{"formula": "Al8Ga4La2PdPt", "sg": "I4/mmm", "xc": "DFT-r2SCAN", "formation energy from the elements [eV/atom]": -0.73}
{"formula": "IrPt8", "sg": "I4/mmm", "xc": "DFT-r2SCAN", "formation energy from the elements [eV/atom]": 0.04}
{"formula": "BaCa2O8Si2Zn", "sg": "P-3m1", "xc": "DFT-r2SCAN", "formation energy from the elements [eV/atom]": -3.04}
{"formula": "Co2Cu2Ni3", "sg": "R3m", "xc": "SevenNet-l3i5 (machine-learned potential)", "formation energy from the elements [eV/atom]": 0.01}
{"formula": "Rb2K2AgAuP2", "sg": "Pm", "xc": "DFT-PBEsol", "formation energy from the elements [eV/atom]": -0.39}
{"formula": "Ge2O5Zn", "sg": "P-1", "xc": "BLYP+D3(BJ)", "remark": "doubtful: it includes the strain energy of another functional's geometry", "formation energy from the elements [eV/atom]": -1.54}
{"formula": "Mg2Ga2O5", "sg": "P63/mmc", "xc": "DFT-r2SCAN", "formation energy from the elements [eV/atom]": -2.43}
{"formula": "Co6Si4V", "sg": "P-6m2", "xc": "DFT-PBEsol", "formation energy from the elements [eV/atom]": -0.48}
{"formula": "Br6CdCs2Pd", "sg": "I4/mmm", "xc": "PET-MAD-S 1.6 (machine-learned potential)", "formation energy from the elements [eV/atom]": -1.38}
{"formula": "L10 CoNi", "sg": "P4/mmm", "case": "started as P4/mmm", "xc": "MS1", "formation energy from the elements [eV/atom]": -0.07}
{"formula": "Ba4Rh2AuZn", "sg": "P-6m2", "xc": "DFT-r2SCAN", "formation energy from the elements [eV/atom]": -0.39}
{"formula": "CaLa2PbO6", "sg": "R-3", "xc": "RPA@r²SCAN", "formation energy from the elements [eV/atom]": -2.75}
{"formula": "NiPt2Zr", "sg": "I4/mmm", "xc": "DFT-r2SCAN", "formation energy from the elements [eV/atom]": -0.88}
{"formula": "SbSc2Te", "sg": "Pmmn", "xc": "DFT (LDA)", "remark": "doubtful: it includes the strain energy of another functional's geometry", "formation energy from the elements [eV/atom]": -1.15}
{"formula": "Al3GaSc2", "sg": "R-3m", "xc": "AM05", "formation energy from the elements [eV/atom]": -0.52}
{"formula": "C13H17F2N5O2Pt", "sg": "P-1", "xc": "BEEF-vdW", "remark": "doubtful: it includes the strain energy of another functional's geometry", "formation energy from the elements [eV/atom]": -0.26}
{"formula": "RbPH", "sg": "P1", "xc": "BEEF-vdW", "formation energy from the elements [eV/atom]": -0.33}
{"formula": "Al7Cu4NiRh2", "sg": "C2/m", "xc": "DFT-PBEsol", "formation energy from the elements [eV/atom]": -0.54}
{"formula": "B2C2Lu", "sg": "P4/mbm", "xc": "DFT-r2SCAN", "formation energy from the elements [eV/atom]": -0.53}
{"formula": "O6SrTeZr", "sg": "P312", "xc": "RPA@r²SCAN", "formation energy from the elements [eV/atom]": -2.54}
{"formula": "Ba2MgHgAs4", "sg": "I-4m2", "xc": "WC", "remark": "doubtful: it includes the strain energy of another functional's geometry", "formation energy from the elements [eV/atom]": -0.82}
{"formula": "GaScSi2", "sg": "P-3m1", "xc": "DFT-PBEsol", "formation energy from the elements [eV/atom]": -0.35}
{"formula": "Mg2Pb2S3Se", "sg": "Cmm2", "xc": "DFT (LDA)", "formation energy from the elements [eV/atom]": -0.82}
{"formula": "CdScPdNi", "sg": "P-43m", "xc": "DFT-PBEsol", "formation energy from the elements [eV/atom]": -0.47}
{"formula": "Al5Ni2Ti", "sg": "P2/m", "xc": "DFT-HSE06", "formation energy from the elements [eV/atom]": -0.26}
{"formula": "Al2Cu2GeO6", "sg": "C2/m", "xc": "optB88-vdW", "remark": "doubtful: it includes the strain energy of another functional's geometry", "formation energy from the elements [eV/atom]": -2.18}
{"formula": "VRu3", "sg": "P63/mmc", "xc": "DFT-PBEsol", "formation energy from the elements [eV/atom]": -0.11}
{"formula": "HfO6Pb2Ti", "sg": "Fm-3m", "xc": "DFT-HSE06", "remark": "doubtful: it includes the strain energy of another functional's geometry", "formation energy from the elements [eV/atom]": -2.44}
{"formula": "MoS2Te2V", "sg": "R3m", "xc": "DFT (LDA)", "remark": "doubtful: it includes the strain energy of another functional's geometry", "formation energy from the elements [eV/atom]": -0.70}
{"formula": "AlCr8", "sg": "I4/mmm", "xc": "DFT-r2SCAN", "remark": "doubtful: it includes the strain energy of another functional's geometry", "formation energy from the elements [eV/atom]": 0.22}
{"formula": "CoFe3Nb2", "sg": "P63/mmc", "xc": "DFT-PBEsol", "formation energy from the elements [eV/atom]": -0.20}
{"formula": "AgLaO3", "sg": "Pm-3m", "xc": "RPA@r²SCAN", "formation energy from the elements [eV/atom]": -1.56}